When Na3Sb2Br9 (C2) is calculated with at 0 K, r2SCAN, the max. clamped EO coefficient r$_{ij}$ is 40.35 pm/V, the maximum clamped electro-optic figure of merit n³r is 400.8 pm/V and the highest ratio of constant-strain n³r to relative permittivity along the field is 45.71 pm/V.

When PbHfCl6 (P-31c) is calculated with r2SCAN+rVV10, the formation enthalpy is -1.89 eV per atom.